With HSE06-D3(BJ)//r2SCAN+rVV10, we obtain for the reaction H(g) + Cl* → HCl(g) (abstraction by a radical) at a surface Si atom on Cl-covered Si(110) (1.25 nm² cell) (remark: r2SCAN+rVV10 missed its lab check on barriers; includes the strain of a crowded layer) an activation energy with respect to the adsorbed reactant of 0.31 eV, a transition-state energy relative to the separated reactants of 0.30 eV, a reverse barrier from the adsorbed products of 1.40 eV and an energetic span δE, max(E$_{j}$ − E$_{i}$) with state j after state i, desorption included of 0.31 eV. Calculations on the ligand transfer F* + SiCl4 → Cl* + SiFCl3, which hands Cl to a top Ti atom (originally bonded to 4 O and 2 F) on anatase TiO$_{2}$(101) covered with 10.3 F per nm² (1.16 nm² surface cell) with HSE06-D3(BJ)//r2SCAN+rVV10 (remark: r2SCAN+rVV10 missed its lab check on barriers) yield a reaction barrier with respect to the adsorbed reactant of 1.48 eV, a transition-state energy relative to the separated reactants of 1.00 eV, a reverse barrier from the adsorbed products of 1.77 eV and a highest overall barrier between any state and a later state, with the desorption step counted of 1.48 eV. Calculations on the reaction C5H7O2* + H2 → Hacac + H* at a full inhibitor layer of acetylacetone (enol) (bound by Hacac + OH* → C5H7O2* + H2O; 3.0 per nm²) on hydroxylated monoclinic ZrO2(-111), with 4.5 bridging OH per nm² (1.33 nm² cell) with ωB97M-V//r2SCAN+rVV10 (remark: r2SCAN+rVV10 missed its lab check on layers' densities and losses) yield an energy barrier with respect to the adsorbed state of 2.33 eV, a transition-state energy relative to the separated reactants of 2.23 eV, an E(adsorbed products) − E(separated reactants) of 2.09 eV, a ΔE, separated reactants → separated products of 2.87 eV and a desorption energy of the gaseous by-product of 0.78 eV. With HSE06-D3(BJ)//r2SCAN+rVV10, we obtain for the reaction O-H* + ZnCl2 → O-ZnCl* + HCl (first ligand exchange) on hydroxylated bixbyite In2O3(111), with 3.4 bridging OH per nm² (1.78 nm² cell) (remark: r2SCAN+rVV10 missed its lab check on barriers) an activation energy with respect to the adsorbed reactant of 2.31 eV, a transition-state energy relative to the separated reactants of -0.28 eV, an activation energy of the reverse reaction starting from an intermediate of 0.49 eV and an energetic span δE, max(E$_{j}$ − E$_{i}$) with state j after state i, desorption included of 2.44 eV. Calculations on the reaction MoO2Cl2 → MoO2Cl* + Cl* (dissociative adsorption) on unpassivated a-HfO$_{2}$ surface (1.19 nm² supercell) with r2SCAN+rVV10 (remark: this method missed its lab check on barriers; a lower path may exist; no saddle was found; one patch of a glass that a learned potential made) yield an activation barrier (from the start of the path) of 0.00 eV. Calculations on the etch step (*O)3SiF + HBr(g) → (*O)2SiBrF + *OH (HBr breaking the Si-O back bond) on amorphous SiO2 with 4.1 OH per nm² (at the Si that starts bonded to F at 1.56, O at 1.61, O at 1.62 and O at 1.63 Å, whose 1.63 Å bond breaks, 1.45 nm² cell) with rev-vdW-DF2//r2SCAN+rVV10 (remark: r2SCAN+rVV10 missed its lab check on barriers; one patch of a glass that a learned potential made; one site of one small amorphous model; the surface is metastable, as it has a lower form) yield a reaction barrier measured from the adsorbed initial state of 1.18 eV, a transition-state energy relative to the separated reactants of 0.67 eV and a reverse activation barrier of 1.52 eV. Calculations on the reaction Si2H6 → SiH2(SiH3)* + H* on amorphous Al$_{2}$O$_{3}$ with 7.2 OH/nm² (1.11 nm² supercell) with ωB97M-V//r2SCAN+rVV10 (remark: r2SCAN+rVV10 missed its lab check on barriers; a lower path may exist; includes a surface proton's move; one patch of a glass that a learned potential made; the saddle may be that of another motion; the slab has a lower form) yield an energy barrier with respect to the adsorbed state of 1.59 eV. Calculations on the reaction MoO2(acac)2 → MoO2(acac)* + acac* (MoO2(acac)2 = bis(acetylacetonato)dioxomolybdenum) on amorphous WO3 with 4.1 OH per nm² (a model of tungsten's native oxide) (1.46 nm² cell) with r2SCAN+rVV10 (remark: this method missed its lab check on barriers; from a constrained structure, not a true saddle; one patch of a glass that a learned potential made) yield an energy barrier with respect to the adsorbed state of 1.66 eV and a transition-state energy relative to the separated reactants of 0.15 eV. Calculations on the etch step HCl(g) → Cl (on 1 Mg) + H (on 1 O) (HCl splitting its H-Cl bond, starting over Mg and O) on MgO(100) (clean surface) (1.41 nm² surface cell) with r2SCAN+rVV10 (remark: not checked against measurements; no saddle was found) yield an E$_{a}$ from the start of the path of 0.00 eV. With RPBE//r2SCAN+rVV10, we obtain for the reaction SiH2* → SiH* + H* (decomposition of an adsorbed fragment; the group's H moves to a surface Ge atom that is two bonds from its site) bridging the two atoms of one dimer (Ge and Ge) on otherwise clean 2×1-reconstructed Ge(001) under an in-plane strain of −3.0% (2.41 nm² surface cell) (remark: r2SCAN+rVV10 missed its lab check on barriers; the surface rearranged as it relaxed) a reaction barrier of 1.42 eV and a barrier for the reverse reaction of 0.86 eV. With r2SCAN+rVV10, we obtain for the reaction HfCp(NMe2)3 → Hf(C5H5)(NMe2)2* + NMe2* (HfCp(NMe2)3 = (cyclopentadienyl)tris(dimethylamido)hafnium) on pristine (100) surface of TiN (1.16 nm² supercell) (remark: this method missed its lab check on barriers; a higher saddle may lie on the way; crowded by its periodic images) an energy barrier with respect to the adsorbed state of 0.88 eV and a transition-state energy relative to the separated reactants of -1.24 eV. With optB88-vdW//r2SCAN+rVV10, we obtain for the reaction O-H* + HfCpCl3 → O-HfCl3* + CpH (HfCpCl3 = trichloro(cyclopentadienyl)hafnium) on β-Si3N4(0001) with 6.0 OH and 6.0 NH per nm² (1.50 nm² cell) (remark: r2SCAN+rVV10 missed its lab check on barriers; includes a surface proton's move; the slab has a lower form) an energy barrier with respect to the adsorbed state of 1.66 eV. With rev-vdW-DF2//r2SCAN+rVV10, we obtain for the reaction MoCp2H2 → MoH2(C5H5)* + C5H5* (MoCp2H2 = bis(cyclopentadienyl)dihydridomolybdenum) on bare Pt(111) (1.07 nm² cell) (remark: r2SCAN+rVV10 missed its lab check on barriers; a higher saddle may lie on the way; its electronic state is in doubt; the adsorbed molecule has a nearly broken bond; the path was followed in a higher electronic state) an energy barrier with respect to the adsorbed state of 0.38 eV. With rev-vdW-DF2//r2SCAN+rVV10, we obtain for the reaction 2 P (top layer) → P2(g) + a dimer vacancy (desorption of a group V dimer) at the two atoms of one dimer (bare P and bare P) on clean Ge(001)-2×1 (2.56 nm² cell) (remark: not checked against measurements; no saddle was found) a reaction barrier of 3.42 eV. With rev-vdW-DF2//r2SCAN+rVV10, we obtain for the reaction N-H* + MoCl5 → N-MoCl4* + HCl on amorphous Si$_{2}$N$_{2}$O slab bearing NH$_{2}$ (1.7 nm⁻²), OH (3.4 nm⁻²) and NH (3.4 nm⁻²) (1.18 nm² supercell) (remark: r2SCAN+rVV10 missed its lab check on barriers; includes a surface proton's move; its edge-sharing tetrahedra may be unusually reactive; one patch of a glass that a learned potential made; the slab has a lower form) an energy barrier with respect to the adsorbed state of 0.89 eV. Calculations on the reaction Ge2H6 → GeH2* + H* + GeH3* (in which further bonds part too) on bare Si$_{0.5}$Ge$_{0.5}$(100) in the p(2×2) buckled-dimer reconstruction (1.22 nm² supercell) with rev-vdW-DF2//r2SCAN+rVV10 (remark: r2SCAN+rVV10 missed its lab check on barriers; a lower path may exist; one random arrangement of the alloy) yield an energy barrier with respect to the adsorbed state of 0.65 eV and a transition-state energy relative to the separated reactants of 0.06 eV. Calculations on the reaction MoOCl4 → MoOCl3* + Cl* on bare Ir(111) surface (1.02 nm² supercell) with optB88-vdW//r2SCAN+rVV10 (remark: r2SCAN+rVV10 missed its lab check on barriers; a lower, reacted state exists; other bonds change too; the adsorbed molecule has a nearly broken bond) yield an energy barrier with respect to the adsorbed state of 0.15 eV. With rev-vdW-DF2//r2SCAN+rVV10, we obtain for the etch step (*C)3Si(OH) + HBr(g) → (*C)3SiBr + H2O(g) (HBr replacing OH) on 4H-SiC(0001) slab with one OH adsorbed on each top-layer Si atom (0.98 nm² surface cell) (remark: r2SCAN+rVV10 missed its lab check on barriers; a higher saddle may lie on the way; on the hexagonally stacked one of this polytype's two terraces; the saddle covers only a later part of the step; the saddle may be that of another motion) a reaction barrier measured from the adsorbed initial state of 2.41 eV, a transition-state energy relative to the separated reactants of 2.12 eV and a maximum energy increase from any state to any later state along the reaction path, counting desorption of 2.41 eV. Calculations on the reaction Mo(MeCp)(CO)2(NO) → C8H6MoNO3* + H* (by C-H scission; Mo(MeCp)(CO)2(NO) = dicarbonyl(methylcyclopentadienyl)(nitrosyl)molybdenum) on bare Co(0001) (0.84 nm² cell) with rev-vdW-DF2//r2SCAN+rVV10 (remark: r2SCAN+rVV10 missed its lab check on barriers; other bonds change too) yield an energy barrier with respect to the adsorbed state of 1.14 eV and a transition-state energy relative to the separated reactants of -1.93 eV. With rev-vdW-DF2//r2SCAN+rVV10, we obtain for the reaction aniline → C6H6N* + H* (by C-H scission, on the surface's metal atoms) on Ru(0001), with a quarter layer of O in hcp hollows (2×2) (1.01 nm² cell) (remark: r2SCAN+rVV10 missed its lab check on barriers) an energy barrier with respect to the adsorbed state of 1.07 eV and a transition-state energy relative to the separated reactants of -0.47 eV. Calculations on the etch step (*N)2(*NH)GaCl → the surface without it + GaCl(g) (GaCl leaving; once the site has reacted with 1 HCl) on GaN(10$\bar{1}$0) (clean surface) (0.99 nm² surface cell) with r2SCAN+rVV10 (remark: not checked against measurements; a higher saddle may lie on the way; a spin crossing wasn't calculated; it's only for a move to another site; the saddle covers only part of the step; the saddle may be that of another motion) yield an activation barrier of 3.61 eV, a reverse barrier from the adsorbed products of 0.10 eV and a maximum energy increase from any state to any later state along the reaction path, counting desorption of 6.64 eV. Calculations on the reaction Ru(EtCp)(NC4H4) → C11H12NRu* + H* (by C-H scission; Ru(EtCp)(NC4H4) = (ethylcyclopentadienyl)(pyrrolyl)ruthenium) on clean (001) surface of C54-TiSi$_{2}$ (1.57 nm² supercell) with rev-vdW-DF2//r2SCAN+rVV10 (remark: r2SCAN+rVV10 missed its lab check on barriers; its electronic state is in doubt; the adsorbed molecule has a nearly broken bond; the slab has a lower form) yield an energy barrier with respect to the adsorbed state of 0.91 eV. Calculations on the reaction C5H14NSi* + H2 → SiMe3(NMe2) + H* at a full inhibitor layer of (dimethylamino)trimethylsilane (bound by SiMe3(NMe2) → SiC5H14N* + ½ H2; 2.0 per nm²) on bare Mo(110) surface (1.54 nm² supercell) with optB88-vdW//r2SCAN+rVV10 (remark: r2SCAN+rVV10 missed its lab check on layers' densities and losses) yield an energy barrier with respect to the adsorbed state of 0.17 eV, a transition-state energy relative to the separated reactants of 0.12 eV, a max ΔE‡ from a minimum on the path of 1.12 eV, an E(adsorbed products) − E(separated reactants) of -0.51 eV, a ΔE, separated reactants → separated products of 0.58 eV and a desorption energy of the gaseous by-product of 1.10 eV.